Calculated properties

With r2SCAN, we obtain for MgPd2Zn in I4/mmm a density of 8.56 g/cm³, an energy above competing phases of -6 meV/atom, a cohesive energy of 3.51 eV/atom and a states at Fermi level of 0.21 per eV per atom. With r2SCANh, we obtain for Zn8Ge6IrNbO24 in P-1 (no spin) a density of 7.10 g/cm³. Calculations on orthorhombic Ti₄O in Pmmm, #47 with r2SCAN yield a density of 4.88 g/cm³, an energy above competing phases of 16 meV/atom, a cohesive energy of 5.53 eV/atom and a states at Fermi level of 0.66 per eV per atom. Calculations on LiZr2O2N in P-3m1 with r2SCAN yield a density of 5.80 g/cm³, an energy above competing phases of 69 meV/atom, a cohesive energy of 6.45 eV/atom and a states at Fermi level of 0.21 per eV per atom. Calculations on rhombohedral Mn₂FeV₃O₈ in R3m, #160 with BEEF-vdW yield a density of 4.77 g/cm³, an energy above competing phases of 57 meV/atom and a states at Fermi level of 0.43 per eV per atom. With r2SCAN, we obtain for orthorhombic LuY₃Cu₄Mg₁₂S₂₀ in Pmm2, #25 a density of 3.72 g/cm³, an energy above competing phases of 47 meV/atom and a cohesive energy of 4.39 eV/atom. When B2O3 (amorphous) is measured, the density is 1812 kg/m³, or 1.812 g/cm³ (298 K). When B2O3 (phase not stated) is measured, the cohesive energy is 6.18 eV per atom. With r2SCAN, we obtain for orthorhombic boric oxide in Pbcn, #60 a density of 3.09 g/cm³, an energy above competing phases of 23 meV/atom and a cohesive energy of 6.70 eV/atom. With r2SCAN, we obtain for cubic Hg₂Co₂O₇ in Fd-3m, #227 a density of 8.88 g/cm³, a cohesive energy of 3.38 eV/atom and a states at Fermi level of 0.395 per eV per atom. With r2SCAN, we obtain for tetragonal BaNdON in P4/nmm, #129 a density of 6.37 g/cm³ and an energy above competing phases of 127 meV/atom. With r2SCAN, we obtain for hexagonal HfTiPd₆ in P6₃/mmc, #194 a density of 11.74 g/cm³, an energy above competing phases of 12 meV/atom, a cohesive energy of 5.21 eV/atom and a states at Fermi level of 0.21 per eV per atom. Calculations on NaTa13Bi2 in P4/mmm with r2SCAN+rVV10 yield a density of 14.87 g/cm³, an energy above competing phases of 38 meV/atom, a cohesive energy of 7.18 eV/atom and a states at Fermi level of 0.98 per eV per atom. With r2SCAN, we obtain for orthorhombic CaHf₂SiO₇ in Cmcm, #63 a density of 7.51 g/cm³, an energy above competing phases of 50 meV/atom and a cohesive energy of 7.09 eV/atom.